r2SCAN on HSE06 geometries run on wurtzite AlN in P63mc, Be on Al's site next to Si on Al's site, charge +1, spin 1/2, about Cs symmetry, nucleus: N with 4 Al at 1.89 to 1.90 Å, 2.89 Å from the atom with the most spin, mean of 2 alike finished: e²Qq/h (¹⁴N) = 0.24 MHz, Voronoi spin population of the atom = 0.049 electrons
r2SCAN on HSE06 geometries run on hexagonal boron nitride, complex formed by a N vacancy and substitutional Be on the B site, at the measured lattice, charge -1, spin 1/2, about C2v symmetry, nucleus: N with 3 B at 1.44 to 1.45 Å, 3.35 Å from the atom with the most spin, mean of 4 alike finished: e²Qq/h (¹⁴N) = -0.07 MHz, Voronoi spin population of the atom = 0.011 electrons
r2SCAN on HSE06 geometries run on disilicon dinitride oxide (Si₂N₂O) in Cmc2₁, complex formed by substitutional C on the N site and substitutional C on the N site, charge -1, spin 1/2, about C1 symmetry, nucleus: N with 3 Si at 1.71 to 1.75 Å, 5.53 Å from the atom with the most spin finished: e²Qq/h (¹⁴N) = -2.14 MHz, Voronoi spin population of the atom = 0.015 electrons
r2SCAN on HSE06 geometries run on wurtzite gallium(III) nitride in P6₃mc, substitutional Re on the Ga site, charge +3, spin 1/2, about Cs symmetry, nucleus: N with 1 Re at 1.88 Å and 3 Ga at 2.08 to 2.09 Å, 1.88 Å from the atom with the most spin finished: e²Qq/h (¹⁴N) = -0.74 MHz, Voronoi spin population of the atom = 0.065 electrons